## Sr3Fe2O6 in I4/mmm
MS2 results
net magnetic moment μ: 0.20 Bohr magnetons per atom

## WRe in Cmmm, biaxially strained by -1% in the (100) plane
r2SCAN results
density of states within about 0.2 eV of the Fermi energy: 0.737 states/eV per atom
average band velocity magnitude at EF: 7.607 10⁵ m/s
strain energy: 4.775 meV atom⁻¹
mean in-plane normal stress in the tension-positive convention: -5.068 GPa